Simulation summary

1. CsOs₂O₆ (Fd-3m), +1% strain applied along the [001] axis: SevenNet-0 (machine-learned potential) volume 15.1 Å³ per atom
2. Fe₂TiO₅ (Cmc2₁), +3% strain applied along the [100] axis: PBE hole mass (harmonic mean over directions) 1.594 m_e, largest spin moment on one atom 3.869 μB, energy relative to the unstrained cell 4.536 meV/atom, uniaxial stress, positive in tension 4.214 GPa